| Crystal | Space group | System | Theory | Result |
|---|---|---|---|---|
| Sc2InAlGaN5 | Cm | - | r2SCAN | static dielectric constant 64.9 |
| Sc2Co3Ir | R-3m | - | PBEsol | volume 13.7 Å³ per atom |
| Y2S2Se | Immm | - | PET-OMAD-S (machine-learned potential) | formation energy -2.07 eV per atom |
| GaAlBP3 | P3m1 | at p = 16 GPa | r2SCAN | lattice constant a 3.478 Å; lattice constant c 8.830 Å; density 3.598 g/cm³; mean distance to the nearest neighbour 2.093 Å; shortest distance from P to its first shell of neighbours 1.921 Å; longest distance from P to its first shell of neighbours 2.250 Å |